We ran DFT (PBEsol) on monoclinic Cd3 Hg1 S3 Se1 [Pm, no. 6] (+3% uniaxial strain along [001], other dimensions held) and found that its ΔE vs. the undeformed cell is 5.218 meV/atom and its uniaxial stress σ (positive in tension) is 2.367 GPa.
We ran SevenNet-l3i5 (machine-learned potential) on monoclinic Bi4 I1 O4 P1 [C2/m, no. 12] (-1% biaxial strain in the (010) plane) and found that its ΔE vs. the undeformed cell is 1.105 meV/atom and its mean in-plane stress σ_∥ (positive = tensile) is -0.878 GPa.